Relaxed structures from a DFT study of Cu on Al's site at the Al core of the 30° Shockley partial in AlSb (F-43m)

They can include metastable forms and reference structures, such as a clean host or a free molecule. Learned potentials proposed many of the starting structures, and made any amorphous part.

The defect in the dipole's cell (Al287CuSb288), relaxed in r2SCAN:
576
Lattice="23.3494 -21.4254 1.0394 22.1577 21.4254 -0.9375 0 0 17.4789" pbc="T T T"
Sb 13.61 10.248 -0.395
Al 16.152 11.132 -0.263
Al 31.295 11.137 -0.327
Sb 18.73 6.685 -0.207
Sb 26.313 6.668 -0.168
Al 21.26 7.565 -0.17
Al 28.828 7.556 -0.228
Sb 21.228 10.239 -0.191
Sb 28.79 10.228 -0.239
Al 23.753 11.124 -0.184
Sb 16.177 13.813 -0.242
Sb 23.752 13.8 -0.152
Al 18.716 14.702 -0.163
Al 26.27 14.689 -0.183
Sb 23.875 3.106 -0.077
Al 18.802 4.013 -0.131
Al 26.391 3.995 -0.1
Sb 18.781 17.379 -0.077
Sb 26.296 17.365 -0.105
Al 21.32 18.283 -0.048
Sb 14.118 -0.487 0.137
Sb 21.499 -0.449 0.072
Al 24.014 0.435 0.063
Al 16.573 0.458 0.053
Al 31.733 0.459 0.062
Al 21.651 -3.12 0.191
Al 14.141 -3.168 0.299
Al 29.286 -3.111 0.279
Sb 31.912 -7.563 0.43
Sb 34.475 -3.905 0.442
Al 11.684 -6.866 0.496
Al 34.44 -6.603 0.532
Sb 11.711 -4.236 0.505
Sb 9.135 -7.632 0.64
Al 6.64 -3.15 0.767
Al 37.058 -3.065 0.852
Sb 6.694 -0.457 0.926
Al 4.245 0.486 1.035
Sb 44.888 -0.461 1.157
Sb 37.217 -0.427 1.169
Al 42.383 0.443 1.216
Sb 4.606 3.142 1.312
Al 7.175 4.011 1.39
Sb 7.236 6.69 1.494
Al 37.566 4.123 1.569
Sb 37.638 6.776 1.634
Al 9.788 7.546 1.704
Cu 35.122 0.728 1.83
Sb 12.44 3.074 1.827
Sb 35.124 3.205 1.805
Al 32.596 7.615 1.811
Sb 32.57 10.277 1.835
Al 12.341 11.17 1.765
Sb 14.911 6.682 1.872
Sb 30.098 6.683 1.949
Sb 17.428 10.246 1.935
Sb 10.435 -0.669 1.993
Al 14.969 4.005 1.957
Al 30.161 4.007 2.005
Sb 22.527 6.673 2.023
Al 17.448 7.569 1.964
Al 25.048 7.557 2.014
Sb 25.012 10.23 1.997
Al 19.962 11.131 1.991
Al 27.53 11.114 1.953
Sb 19.975 13.808 2.022
Sb 27.519 13.786 1.983
Al 22.503 14.698 2.043
Sb 20.078 3.115 2.076
Sb 27.658 3.104 2.088
Al 22.601 4 2.093
Sb 22.556 17.374 2.128
Al 25.08 18.281 2.108
Sb 25.322 -0.456 2.243
Al 27.841 0.431 2.213
Al 22.918 -17.391 2.344
Sb 17.734 -0.448 2.297
Sb 32.973 -0.405 2.314
Al 12.82 0.448 2.254
Al 20.242 0.447 2.254
Sb 20.4 -18.299 2.373
Sb 22.99 -14.715 2.432
Al 25.517 -13.824 2.447
Sb 22.935 -4.01 2.383
Al 17.879 -3.121 2.406
Al 25.459 -3.126 2.393
Al 17.986 -13.784 2.489
Sb 17.985 -11.117 2.525
Sb 25.545 -11.147 2.481
Al 28.076 -10.262 2.532
Al 20.5 -10.237 2.479
Sb 20.475 -7.566 2.465
Sb 28.072 -7.584 2.507
Al 15.42 -6.704 2.547
Al 22.995 -6.682 2.452
Sb 15.377 -4.029 2.498
Sb 30.579 -4.015 2.496
Al 30.605 -6.69 2.589
Al 10.398 -3.283 2.616
Al 33.097 -3.048 2.557
Sb 33.163 -11.183 2.694
Al 12.935 -10.285 2.669
Sb 12.921 -7.622 2.707
Sb 35.708 -7.56 2.747
Al 7.872 -6.756 2.838
Sb 7.884 -4.091 2.9
Al 38.256 -6.701 2.973
Sb 38.309 -4.022 3.043
Al 8.159 0.458 2.996
Al 40.864 -3.133 3.149
Sb 3.077 -0.462 3.228
Al 0.584 0.457 3.285
Al 38.559 0.465 3.312
Sb 41.066 -0.455 3.368
Sb 8.501 3.083 3.559
Sb 38.798 3.134 3.699
Al 36.369 7.612 3.84
Al 11.078 3.911 3.944
Al 33.851 4.141 3.917
Sb 11.074 6.614 3.919
Sb 33.839 6.79 4.001
Al 13.609 7.552 4.033
Sb 13.61 10.246 3.975
Al 31.307 11.141 4.035
Al 28.832 7.568 4.135
Sb 28.796 10.24 4.129
Al 16.149 11.137 4.109
Sb 16.169 13.821 4.13
Sb 16.258 3.113 4.183
Sb 31.405 3.128 4.201
Al 18.794 4.002 4.242
Sb 18.725 6.676 4.164
Sb 26.319 6.672 4.197
Al 21.256 7.561 4.201
Sb 21.23 10.237 4.178
Al 23.756 11.125 4.185
Sb 23.765 13.803 4.215
Al 18.709 14.703 4.206
Al 26.286 14.696 4.185
Al 31.536 0.448 4.343
Sb 23.877 3.108 4.287
Al 26.388 3.998 4.261
Sb 18.764 17.382 4.292
Sb 26.34 17.376 4.261
Al 21.302 18.282 4.322
Sb 21.541 -0.453 4.427
Al 24.046 0.438 4.411
Al 16.41 0.45 4.449
Sb 24.163 -18.29 4.524
Al 26.699 -17.387 4.544
Sb 29.046 -0.464 4.453
Al 19.149 -17.394 4.572
Sb 26.777 -14.711 4.636
Al 21.731 -13.819 4.625
Sb 24.259 -7.578 4.646
Sb 19.151 -4.017 4.588
Sb 26.735 -4.022 4.602
Al 21.663 -3.124 4.558
Al 29.265 -3.131 4.641
Sb 13.88 -0.468 4.563
Sb 19.213 -14.714 4.659
Al 29.317 -13.828 4.708
Sb 21.75 -11.142 4.662
Sb 29.354 -11.146 4.731
Al 16.718 -10.253 4.722
Al 24.274 -10.254 4.663
Sb 16.697 -7.583 4.716
Al 19.209 -6.689 4.652
Al 26.788 -6.697 4.677
Al 14.099 -3.138 4.673
Sb 14.212 -11.158 4.821
Sb 31.907 -7.569 4.8
Sb 34.455 -3.939 4.799
Al 31.895 -10.261 4.855
Al 11.625 -6.693 4.873
Al 34.444 -6.639 4.906
Sb 11.59 -3.996 4.888
Sb 9.129 -7.616 5.008
Al 6.707 -3.156 5.131
Al 37.021 -3.131 5.224
Sb 6.974 -0.473 5.236
Al 4.443 0.454 5.366
Sb 37.333 -0.453 5.548
Sb 44.795 -0.459 5.535
Al 42.291 0.455 5.588
Sb 4.638 3.126 5.671
Al 7.194 4.002 5.74
Al 37.626 4.084 5.924
Sb 7.247 6.684 5.851
Al 35.037 0.719 5.965
Sb 37.62 6.745 6.011
Sb 35.085 3.32 6.139
Al 9.794 7.545 6.067
Al 12.343 11.165 6.138
Sb 12.402 3.048 6.22
Sb 14.9 6.663 6.247
Al 32.579 7.627 6.2
Sb 32.565 10.286 6.211
Al 14.948 3.98 6.336
Sb 30.084 6.693 6.322
Al 17.44 7.558 6.333
Sb 17.426 10.237 6.301
Al 27.529 11.11 6.324
Sb 20.085 3.114 6.443
Al 30.134 4.021 6.368
Sb 22.53 6.671 6.391
Al 25.051 7.554 6.382
Sb 25.012 10.227 6.366
Al 19.961 11.126 6.358
Sb 19.978 13.804 6.384
Sb 27.515 13.78 6.359
Al 22.507 14.697 6.405
Sb 27.638 3.107 6.459
Al 22.606 3.999 6.462
Sb 22.564 17.375 6.483
Al 25.088 18.286 6.46
Sb 17.764 -0.455 6.599
Sb 25.271 -0.464 6.63
Sb 32.796 -0.464 6.603
Al 20.265 0.446 6.587
Al 27.769 0.435 6.608
Sb 20.379 -18.295 6.747
Al 22.904 -17.39 6.717
Sb 22.982 -14.713 6.803
Al 25.51 -13.818 6.819
Sb 20.466 -7.575 6.842
Al 22.986 -6.691 6.826
Sb 15.38 -4.036 6.839
Sb 22.925 -4.018 6.759
Al 17.881 -3.126 6.761
Al 25.446 -3.134 6.767
Al 12.669 0.43 6.807
Al 17.975 -13.804 6.86
Sb 17.974 -11.133 6.901
Sb 25.543 -11.141 6.852
Al 28.077 -10.259 6.906
Al 20.491 -10.248 6.852
Sb 28.073 -7.58 6.878
Al 15.425 -6.709 6.902
Sb 30.572 -4.009 6.869
Al 33.119 -3.123 6.939
Al 12.933 -10.289 7.004
Sb 12.923 -7.628 7.001
Al 30.609 -6.691 6.962
Sb 33.165 -11.185 7.063
Sb 35.709 -7.564 7.126
Al 7.867 -6.767 7.217
Al 10.374 -3.279 7.191
Al 38.252 -6.69 7.347
Sb 7.864 -4.106 7.306
Sb 38.292 -4.001 7.438
Al 40.856 -3.134 7.524
Sb 3.114 -0.453 7.515
Al 8.005 0.486 7.55
Al 0.612 0.459 7.589
Sb 10.373 -0.662 7.807
Sb 41.006 -0.451 7.762
Al 38.493 0.485 7.871
Sb 8.464 3.114 7.95
Sb 38.774 3.15 8.114
Al 36.361 7.62 8.221
Al 11.057 3.926 8.326
Sb 11.066 6.625 8.292
Sb 13.612 10.246 8.346
Al 33.833 4.092 8.394
Sb 33.843 6.755 8.364
Al 13.606 7.553 8.404
Al 31.293 11.138 8.408
Sb 18.733 6.682 8.531
Al 28.822 7.559 8.517
Sb 21.23 10.238 8.547
Sb 28.788 10.23 8.503
Al 16.153 11.134 8.472
Sb 16.179 13.818 8.49
Sb 16.28 3.114 8.55
Sb 31.37 3.14 8.566
Al 18.805 4.01 8.609
Al 26.384 3.996 8.644
Sb 26.309 6.668 8.572
Al 21.262 7.563 8.569
Al 23.755 11.122 8.554
Sb 23.754 13.798 8.585
Al 18.719 14.701 8.569
Al 26.272 14.688 8.555
Sb 18.784 17.379 8.65
Sb 26.298 17.364 8.632
Sb 23.871 3.105 8.664
Al 21.323 18.285 8.683
Sb 21.492 -0.453 8.811
Sb 29.046 -0.463 8.799
Al 24.005 0.434 8.801
Al 16.577 0.457 8.793
Al 31.526 0.48 8.758
Sb 24.172 -18.291 8.881
Al 26.709 -17.389 8.898
Al 21.647 -3.124 8.931
Sb 14.121 -0.487 8.878
Al 19.141 -17.393 8.952
Sb 19.206 -14.715 9.034
Sb 26.781 -14.714 8.995
Al 21.726 -13.822 8.997
Sb 21.749 -11.145 9.032
Al 24.273 -10.256 9.035
Sb 24.26 -7.581 9.016
Al 19.194 -6.688 9.024
Al 26.788 -6.697 9.049
Sb 19.133 -4.013 8.96
Sb 26.733 -4.022 8.971
Al 14.142 -3.169 9.038
Al 29.261 -3.131 9.022
Al 29.324 -13.838 9.071
Sb 29.357 -11.154 9.099
Al 16.706 -10.253 9.094
Sb 16.679 -7.58 9.089
Sb 14.189 -11.135 9.191
Al 31.896 -10.264 9.224
Sb 31.906 -7.57 9.174
Al 11.684 -6.867 9.236
Sb 11.711 -4.237 9.245
Sb 34.463 -3.931 9.196
Al 34.441 -6.635 9.28
Sb 9.134 -7.631 9.378
Al 6.642 -3.15 9.504
Al 37.025 -3.064 9.631
Sb 6.697 -0.457 9.66
Al 4.248 0.487 9.766
Sb 44.874 -0.458 9.872
Al 42.368 0.451 9.923
Sb 37.163 -0.394 10.041
Sb 4.609 3.142 10.049
Al 7.177 4.011 10.129
Sb 7.237 6.69 10.233
Al 37.572 4.086 10.342
Sb 37.617 6.746 10.386
Al 9.789 7.546 10.444
Al 12.344 11.166 10.508
Sb 12.441 3.073 10.566
Sb 35.067 3.261 10.562
Sb 14.912 6.681 10.612
Al 32.579 7.629 10.561
Sb 32.565 10.288 10.574
Sb 10.435 -0.668 10.733
Al 14.97 4.004 10.697
Sb 30.09 6.683 10.695
Al 17.449 7.567 10.7
Sb 17.431 10.244 10.668
Sb 25.012 10.23 10.738
Al 19.963 11.13 10.728
Al 27.529 11.115 10.696
Sb 27.518 13.787 10.724
Sb 20.08 3.114 10.819
Sb 27.65 3.107 10.836
Al 22.603 3.998 10.838
Al 30.153 4.008 10.785
Sb 22.528 6.672 10.765
Al 25.049 7.556 10.759
Sb 19.977 13.807 10.757
Al 22.505 14.699 10.778
Al 25.081 18.282 10.843
Sb 32.733 -0.457 10.941
Sb 22.558 17.375 10.861
Sb 25.292 -0.461 10.991
Sb 17.737 -0.448 11.039
Al 12.821 0.448 10.994
Al 20.247 0.447 10.999
Al 27.797 0.435 10.981
Sb 20.393 -18.297 11.11
Al 22.915 -17.391 11.079
Sb 22.927 -4.016 11.124
Al 17.879 -3.122 11.147
Al 25.449 -3.132 11.139
Sb 22.987 -14.716 11.17
Al 17.97 -13.803 11.235
Al 25.516 -13.825 11.186
Sb 25.543 -11.148 11.221
Al 20.491 -10.248 11.22
Sb 20.468 -7.575 11.205
Sb 28.068 -7.586 11.248
Al 22.988 -6.689 11.193
Sb 15.378 -4.03 11.238
Sb 30.559 -4.018 11.244
Sb 17.974 -11.133 11.266
Al 28.076 -10.264 11.273
Al 15.42 -6.705 11.287
Al 30.602 -6.695 11.335
Al 33.085 -3.088 11.308
Sb 33.165 -11.183 11.436
Al 12.935 -10.287 11.411
Sb 12.92 -7.624 11.446
Al 10.397 -3.282 11.355
Al 35.054 0.723 11.382
Sb 35.716 -7.563 11.494
Al 7.87 -6.755 11.576
Sb 7.882 -4.09 11.639
Al 38.265 -6.702 11.707
Al 8.157 0.457 11.735
Sb 38.325 -4.022 11.786
Al 40.886 -3.142 11.886
Sb 3.08 -0.461 11.955
Al 0.589 0.46 12.002
Sb 41.146 -0.471 12.097
Al 38.649 0.409 12.174
Sb 8.5 3.082 12.299
Sb 38.802 3.106 12.467
Al 36.367 7.613 12.597
Al 11.077 3.91 12.683
Sb 11.074 6.613 12.659
Sb 33.829 6.82 12.742
Sb 13.611 10.245 12.717
Al 33.874 4.18 12.77
Al 13.609 7.551 12.773
Al 16.153 11.13 12.842
Al 31.304 11.147 12.778
Sb 16.258 3.114 12.923
Sb 31.432 3.107 12.948
Sb 18.725 6.677 12.903
Sb 26.32 6.671 12.942
Al 21.255 7.562 12.941
Al 28.834 7.566 12.889
Sb 21.229 10.239 12.917
Sb 28.796 10.239 12.871
Al 23.755 11.127 12.925
Sb 16.177 13.81 12.861
Al 18.714 14.697 12.944
Al 26.284 14.698 12.925
Sb 23.881 3.108 13.034
Al 18.794 4.003 12.983
Al 26.394 3.996 13.018
Sb 23.762 13.805 12.955
Sb 18.776 17.373 13.031
Sb 26.336 17.379 13.001
Al 21.31 18.28 13.059
Sb 21.544 -0.452 13.176
Sb 29.033 -0.46 13.198
Al 24.05 0.439 13.174
Al 31.536 0.414 13.163
Al 16.411 0.45 13.19
Sb 24.164 -18.289 13.258
Al 19.144 -17.396 13.315
Al 26.7 -17.385 13.28
Sb 19.152 -4.016 13.328
Sb 26.733 -4.023 13.344
Al 21.663 -3.123 13.302
Sb 13.881 -0.468 13.303
Sb 19.212 -14.716 13.401
Sb 26.779 -14.709 13.374
Al 21.73 -13.821 13.365
Al 29.319 -13.825 13.447
Sb 21.749 -11.143 13.401
Al 24.273 -10.255 13.403
Sb 24.258 -7.579 13.386
Al 19.209 -6.689 13.393
Al 26.787 -6.697 13.42
Al 14.099 -3.138 13.412
Al 29.26 -3.125 13.399
Sb 29.358 -11.142 13.471
Al 16.719 -10.252 13.464
Sb 16.697 -7.582 13.456
Sb 31.916 -7.559 13.542
Sb 34.484 -3.908 13.544
Sb 14.214 -11.157 13.562
Al 31.899 -10.254 13.595
Al 11.624 -6.691 13.612
Al 34.451 -6.614 13.642
Sb 11.589 -3.994 13.627
Sb 9.127 -7.611 13.747
Al 6.704 -3.156 13.871
Al 37.075 -3.098 13.976
Sb 6.967 -0.473 13.975
Al 35.133 0.72 14.01
Al 4.435 0.455 14.104
Sb 44.843 -0.463 14.265
Al 42.355 0.456 14.323
Sb 37.466 -0.472 14.393
Sb 4.635 3.127 14.409
Al 7.192 4.002 14.479
Sb 7.246 6.684 14.59
Al 37.613 4.079 14.685
Sb 37.632 6.744 14.756
Al 9.793 7.546 14.806
Sb 35.123 3.243 14.896
Al 12.341 11.174 14.875
Sb 12.4 3.048 14.959
Sb 14.899 6.663 14.987
Al 32.579 7.639 14.952
Sb 17.425 10.238 15.041
Sb 32.564 10.296 14.952
Al 14.947 3.98 15.075
Al 30.171 3.997 15.127
Sb 22.529 6.673 15.132
Sb 30.095 6.677 15.064
Al 17.439 7.559 15.073
Al 25.051 7.556 15.124
Sb 25.011 10.229 15.106
Al 19.959 11.127 15.099
Al 27.529 11.112 15.065
Sb 19.976 13.804 15.128
Sb 27.513 13.782 15.099
Al 22.505 14.699 15.147
Sb 20.085 3.116 15.184
Sb 27.662 3.105 15.207
Al 22.606 4.001 15.204
Sb 22.562 17.376 15.227
Al 25.085 18.287 15.203
Sb 17.763 -0.453 15.34
Sb 32.994 -0.377 15.302
Al 20.264 0.448 15.331
Sb 25.304 -0.457 15.386
Al 27.817 0.433 15.387
Sb 20.389 -18.291 15.484
Al 22.909 -17.386 15.453
Sb 22.989 -14.71 15.541
Sb 22.93 -4.013 15.5
Al 17.881 -3.124 15.501
Al 25.452 -3.128 15.512
Al 12.666 0.43 15.545
Al 17.979 -13.798 15.603
Al 25.515 -13.813 15.557
Sb 17.98 -11.128 15.641
Sb 25.548 -11.136 15.59
Al 20.496 -10.244 15.593
Al 28.082 -10.25 15.645
Sb 20.47 -7.57 15.582
Sb 28.084 -7.57 15.617
Al 15.426 -6.706 15.641
Al 22.991 -6.686 15.566
Sb 15.38 -4.034 15.578
Sb 30.601 -3.985 15.606
Al 12.933 -10.284 15.743
Sb 12.923 -7.623 15.739
Al 30.62 -6.668 15.7
Al 33.138 -3.036 15.665
Sb 33.166 -11.183 15.802
Sb 35.71 -7.556 15.863
Al 10.372 -3.278 15.93
Al 7.866 -6.766 15.959
Sb 7.861 -4.105 16.047
Al 38.263 -6.711 16.08
Sb 38.321 -4.041 16.166
Al 40.873 -3.138 16.263
Sb 3.116 -0.453 16.261
Al 0.615 0.459 16.342
Al 7.999 0.486 16.29
Sb 10.368 -0.661 16.546
Sb 41.128 -0.466 16.497
Al 38.641 0.457 16.623
Sb 8.461 3.113 16.689
Sb 38.803 3.142 16.854
Sb 11.064 6.625 17.031
Al 36.365 7.634 16.954
Al 11.054 3.926 17.065
Al 33.904 4.081 17.14
Sb 33.858 6.749 17.091
Al 13.604 7.555 17.143
Sb 16.278 3.114 17.289
Sb 31.433 3.121 17.312
Sb 29.183 -0.44 17.548
Sb 24.171 -18.29 17.622
Al 26.708 -17.389 17.638
Al 19.147 -17.387 17.692
Sb 26.783 -14.712 17.735
Al 21.736 -13.815 17.736
Sb 19.136 -4.009 17.699
Sb 26.754 -4.009 17.709
Sb 19.221 -14.709 17.772
Al 29.324 -13.836 17.81
Sb 29.359 -11.151 17.838
Sb 21.758 -11.138 17.771
Al 16.71 -10.245 17.833
Al 24.28 -10.248 17.773
Sb 16.683 -7.573 17.828
Sb 24.27 -7.572 17.755
Al 19.198 -6.682 17.763
Al 26.799 -6.685 17.786
Sb 14.193 -11.123 17.927
Al 31.897 -10.257 17.961
